Simulation summary

[r2SCAN+rVV10] Ba₆Bi₃O [Cmc2₁, No. 36], (110) facet: work function = 2.61 eV
[r2SCAN meta-GGA] PrTl₂ [Cmmm, No. 65], (041) facet: work function = 3.50 eV
[r2SCAN meta-GGA] YIr3 [R-3m], (01-18) surface: work function = 4.46 eV
[r2SCAN meta-GGA] Ni₂InO₄ [Fd3̄m, No. 227], (100) facet: work function = 5.32 eV
[r2SCAN meta-GGA] Pd₅Ge [C2/m, No. 12], (011) facet: work function = 4.80 eV
[r2SCAN meta-GGA] Sr₂Cu₅Al₅ [Cmmm, No. 65], (100) facet: work function = 3.68 eV
[r2SCAN meta-GGA] Zr₁₂Tl₃Sn [Im3̄m, No. 229], (111) facet: work function = 4.10 eV
[r2SCAN meta-GGA] Lu₂CoAl₃ [P6₃/mmc, No. 194], (213̄0) facet: work function = 3.63 eV
[r2SCAN meta-GGA] Nb₈Os [I4/mmm, No. 139], (110) facet: work function = 4.58 eV
[DFT (PBEsol)] Sr2Ga [Pnma], (210) surface: work function = 2.77 eV
[r2SCAN meta-GGA] YNi₃ [R3̄m, No. 166], (0001) facet: work function = 3.06 eV
[r2SCAN meta-GGA] Sc4C3 [I-43d], (100) surface: work function = 2.52 eV
[r2SCAN meta-GGA] Tm2Ru [I4/mcm], (110) surface: work function = 2.83 eV
[r2SCAN meta-GGA] Sr₃Pd₂As₃ [Cmcm, No. 63], (041) facet: work function = 2.76 eV
[r2SCAN meta-GGA] Ag₈Cd [I4/mmm, No. 139], (411) facet: work function = 4.26 eV
[r2SCAN meta-GGA] Fe₂Ga₃ [P3̄m1, No. 164], (0001) facet: work function = 4.48 eV